Calculated properties

compound  case  method  remark  result
slab model of the monoclinic Hf0.5Zr0.5O2 (111) surface (P21/c, free-standing, 5 cation layers)  cations ordered in alternating Hf and Zr planes, 3 H2O per surface, in-plane cell area 49 Å²  r²SCAN on r²SCAN+rVV10 geometries  not checked against measurements  total energy referenced to the bulk monoclinic (P21/c) crystal and isolated H2O molecules at T = 0 K 10.7 meV per cation
slab model of the monoclinic HfO2 (001) surface (P21/c, free-standing, 6 cation layers)  with 1 adsorbed H2O per face in a 26 Å² surface unit cell  LDA on r²SCAN+rVV10 geometries  not checked against measurements  total energy referenced to the bulk monoclinic (P21/c) crystal and isolated H2O molecules at T = 0 K 107.1 meV per cation
freestanding (001)-oriented antipolar Pbca ZrO2 thin film with a thickness of 6 cation layers  indices for (a, b, c) = (10.1, 5.3, 5.1) Å, 5 H2O(ads) per 53 Å² on each side  one-shot HSE06 on r²SCAN+rVV10 orbitals and geometries  not checked against measurements  total energy referenced to the bulk monoclinic (P21/c) crystal and isolated H2O molecules at T = 0 K -11.7 meV per cation; parent-crystal ΔE vs. bulk monoclinic (P21/c) 54.5 meV per cation